DFT results

When high-temperature Ir2LaSi2(100) surface (8.4 Å thick film) is calculated with DFT-LDA (remark: doubtful: it includes the strain energy of another functional's geometry), the specific surface energy is 1.81 J/m2.
We ran DFT-LDA on hexagonal Co6Ge6Ti(10-11) surface [P6/mmm, No. 191] (7.6 Å thick film) (remark: doubtful: it includes the strain energy of another functional's geometry) and found that its specific surface energy is 1.95 J/m2.
When orthorhombic HfV3(100) surface [Cmmm, No. 65] (9.2 Å thick film) is calculated with DFT (PBE), the specific surface energy is 1.89 J/m2.
We ran SevenNet-l3i5 (machine-learned potential) on hexagonal Co3Ge2(11-20) surface [P-6m2, No. 187] (5.8 Å thick film) and found that its specific surface energy is 1.36 J/m2.
We ran PET-OMat-S (machine-learned potential) on alpha-moly disilicide(001) surface (11.8 Å thick film) and found that its specific surface energy is 2.12 J/m2.
We ran PET-OMAD-S (machine-learned potential) on zinc-blende magnesium selenide(110) surface (12.6 Å thick film) and found that its specific surface energy is 0.48 J/m2.
When rhombohedral Al2NbRu4Ti(10-10) surface [R-3m, No. 166] (5.0 Å thick film) is calculated with DFT (r2SCAN) (remark: doubtful: it includes the strain energy of another functional's geometry), the specific surface energy is 2.97 J/m2.
When orthorhombic AlCu3(100) surface [Pmmn, No. 59] (6.4 Å thick film) is calculated with DFT (PBE), the specific surface energy is 1.28 J/m2.
When the (11-20) surface of Pb3S2Se [P-3m1] (4.2 Å film) is calculated with DFT (PBE), the specific surface energy is 0.23 J/m2.
We ran DFT (PBE) on rhombohedral Cd4SeTe3(11-20) surface [R3m, No. 160] (11.5 Å thick film) and found that its specific surface energy is 0.20 J/m2.
We ran MACE-MPA-0 (machine-learned potential) on rutile germanium(IV) oxide(100) surface (8.9 Å thick film) and found that its specific surface energy is 0.90 J/m2.
When the (0001) surface of hcp Sc [P63/mmc] (5.2 Å film) is calculated with DFT (PBE), the specific surface energy is 1.19 J/m2.